We ran DFT (r2SCAN) on MgAg6Cd [Fm-3m] (spin-orbit: if heavy) and found that its resistivity at 300 K of a square wire 8 nm wide in r2SCAN, with any correction for spin-orbit coupling is 16.1 μΩ cm.
We ran r²SCAN+rVV10 on Cs3In5Cl12 [Im-3m, #229] and found that its plasma frequency along a is 2.99 eV, its plasma frequency along b is 2.99 eV, its plasma frequency along c is 2.99 eV and its highest plasma frequency of any direction is 2.99 eV.
When MnSO4 [Cmcm] is calculated with PBEsol+DMFT at 600 K with no U on the anions, the photon energy at which an insulator's absorption reaches 5 per μm by DMFT is 5.9 eV, the absorption coefficient at 633 nm by DMFT is 0.0 per μm, the reflectance at 633 nm by DMFT is 7 %, the gap of the paramagnet in DMFT's optics is 4.3 eV and the solar absorptance of an insulator's 200 nm film by DMFT is 0.00 %.
We ran r²SCAN+rVV10 on K2NaAgAl4S8 [P21/c, #14] and found that its calculated band gap is 3.2 eV.
We ran DFT (PBEsol) on Zr2MoN2 [P4/nmm] and found that its bulk modulus is 267 GPa.
When AlSiP [P3m1, #156] is calculated with r²SCAN+rVV10, the electron mass in the lightest direction is 0.33 mₑ, the electron mass in the heaviest direction is 0.37 mₑ, the electrons' distance to the next band at their edge is 0.46 eV, the electrons' least distance to the next band, among the states near their edge is 0.45 eV, the distance from the electrons' edge to the other spin's is 0.00 eV and the hole mass in the lightest direction is 0.37 mₑ.
When the Al5BO5 (0001) surface [P3, #143] is calculated with DFT (r2SCAN) (remark: may be polar), the surface energy is 1.7 J/m².
When NdB2C [P42/mbc, #135] is calculated with DFT (r2SCAN), the density is 6.25 g/cm³, the energy above competing phases is 52 meV/atom and the states at Fermi level is 0.18 per eV per atom.
We ran hybrid DFT (HSE06) on B12O15N2 [R32, #155] and found that its calculated least direct gap is 6.76 eV, its density is 1.60 g/cm³ and its energy above competing phases is 37 meV/atom.
When BePO2N [Cc] (temperature: 300) is calculated with DFT (r2SCAN), the lattice thermal conductivity along c at 300 K by the Boltzmann equation in r2SCAN is 56.10 W/(m K).
When CrPd [Cmcm, #63] is calculated with DFT (r2SCAN), the density is 8.87 g/cm³, the energy above competing phases is 108 meV/atom, the cohesive energy is 3.84 eV/atom and the states at Fermi level is 0.83 per eV per atom.
When Ca2Ni3O8 [C2/m, #12] is calculated with r²SCAN+U, the bulk modulus is 147 GPa.
When AgCuSiTe3 [Cc, #9] is calculated with r²SCAN+rVV10, the density is 5.84 g/cm³, the energy above competing phases is 29 meV/atom and the cohesive energy is 3.34 eV/atom.
When the Ag2HgSiSe3S (110) surface [Cm, #8] is calculated with r²SCAN+rVV10, the surface energy is 0.4 J/m².
When LaB3O6 [Pca21, #29] (temperature: 300) is calculated with Boltzmann equation in PET-MAD, on a structure that the potential relaxed and DFT didn't, the mean lattice thermal conductivity at 300 K by the Boltzmann equation in a learned potential is 5.78 W/(m K), the mean lattice thermal conductivity with one isotope of each element at 300 K by the Boltzmann equation in a learned potential is 5.84 W/(m K), the mean width of the phonons, as a share of their frequency, at 300 K by the Boltzmann equation in a learned potential is 1.02 %, the share of the lattice thermal conductivity that is tunnelling between modes at 300 K by the Boltzmann equation in a learned potential is 8.28 %, the share of the heat-carrying phonons' scattering that is by four-phonon collisions at 300 K by the Boltzmann equation in a learned potential is 3.0 % and the free path beyond which half of the heat is carried at 300 K by the Boltzmann equation in a learned potential is 19.4 nm.
We ran DFT (r2SCAN) on TiSn3O5 [P4mm] and found that its bulk modulus is 52 GPa.